{"formula": "Co2FO3", "sg": "Cmcm", "xc": "r2SCAN+U", "F-site V_zz [×10²¹ V/m²]": 13.2, "asymmetry parameter η of the F EFG tensor": 0.65}
{"formula": "Cs2InSb (cesium indium antimonide)", "sg": "Amm2", "xc": "r2SCAN+rVV10", "shortest In–Sb bond length [Å]": 2.90, "shortest Cs–Sb bond length [Å]": 3.90, "shortest Cs–In bond length [Å]": 3.94}
{"formula": "S2Tb2Te", "sg": "Immm", "xc": "r2SCAN+rVV10", "remark": "4f levels left out", "E_above_hull [meV per atom]": 27, "density [g/cc]": 5.61, "ΔE_f with SOC [eV per atom]": -2.154}
{"formula": "RbSr2PuO5 (rubidium strontium plutonium oxide)", "sg": "Immm", "xc": "r2SCAN+U", "net spin moment [μB per atom]": 0.00}
{"formula": "Na2Cu2SnS4 (sodium copper tin sulfide)", "sg": "C2/m", "xc": "r²SCAN", "per-atom electron population of the occupied Cu(3d) states": 9.7, "occupied Cu 3d band centre relative to E_F [eV]": -2.27, "per-atom electron population of the occupied Sn(5s) states": 1.3, "occupied Sn 5s band centre relative to E_F [eV]": -8.43, "per-atom electron population of the occupied Sn(5p) states": 1.9, "per-atom electron population of the occupied S(3p) states": 4.9}
{"formula": "La2SnO2 (lanthanum tin oxide)", "sg": "I4/mmm", "case": "Mössbauer hyperfine parameters of 119Sn", "xc": "r²SCAN", "chemical isomer shift of tin relative to SnO2 or CaSnO3 [mm/s]": 2.29, "Sn quadrupole splitting [mm/s]": 3.63, "Sn-site V_zz [×10²¹ V/m²]": -43.7, "asymmetry parameter η of the Sn EFG tensor": 0.00}
{"formula": "LuPoBr", "sg": "Pmmn", "xc": "r2SCAN+rVV10", "m_e* along b [m₀]": 0.44, "electron effective mass along a [m₀]": 0.73, "c-axis electron effective mass [m₀]": 1.6}
{"formula": "Y3Mg3Pt2Ga intermetallic", "sg": "P-62m", "xc": "r²SCAN", "free-carrier plasma frequency [eV]": 3.79, "rms band velocity at the Fermi level [×10⁵ m/s]": 4.12, "electrical resistivity times electron MFP [×10⁻¹⁶ Ω m²]": 15.6, "minimum plasma energy ħω_p [eV]": 2.50, "ħω_p (max) [eV]": 5.52, "resistivity scaling figure of merit ρλ for the best axis [×10⁻¹⁶ Ω m²]": 7.69}